ErFO₃Se (P2₁/c)
functional: r2SCAN
bulk modulus: 75 GPa